MgO4Sn3 (space group Amm2, No. 38), two-dimensional (2D) nanosheet, number of layers: 1 by PBEsol+D3 (remark: doubtful) → EA 2.5 eV
S3SeZn4 (space group P-43m, No. 215) by LDA → mean electronic dielectric constant ε_∞ 6.435, polarization-averaged long-wavelength refractive index 2.537, refractive index difference n_e − n_o 0.000
InGaAsP (space group P3m1), (11-20) surface, 8.3 Å film by PBE → theoretical band-gap energy 1.4 eV
BrCd2ClH2O2 (space group P3m1, No. 156), (11-20) surface plane, thickness t = 9.2 Å by HSE06 → theoretical band-gap energy 4.0 eV